Simulation summary

| compound | space group | case | theory | remark | result |
|---|---|---|---|---|---|
| CCa₂LaP | P4mm | at 4 GPa | DFT (r2SCAN) | doubtful: the cell's symmetry or starting geometry may have kept it from a lower structure | lattice constant a 4.744 Å; lattice constant c 5.040 Å; density 3.836 g/cm³; mean distance to the nearest neighbour 2.521 Å; shortest distance from La to its first shell of neighbours 2.312 Å; longest distance from La to its first shell of neighbours 2.312 Å |
| Ba₂NbO₆Sb | Amm2 | at 7.5 GPa | DFT (r2SCAN) | - | lattice constant a 8.239 Å; lattice constant b 5.866 Å; lattice constant c 5.869 Å; density 6.853 g/cm³; mean distance to the nearest neighbour 2.167 Å; mean distance from the Sb site to its 6 nearest neighbours 2.111 Å |
| BeZnO2 | P3m1 | -1.5% biaxial strain in the (0001) plane | DFT (PBE) | - | lattice constant a 2.927 Å; lattice constant c 5.051 Å; density 4.715 g/cm³; mean distance to the nearest neighbour 1.725 Å; shortest distance from Be to its first shell of neighbours 1.594 Å; longest distance from Be to its first shell of neighbours 1.773 Å |
| OSn | Pmn2₁ | - | PBE+D3(BJ) | doubtful | lattice constant a 3.358 Å; lattice constant b 5.726 Å; lattice constant c 3.858 Å |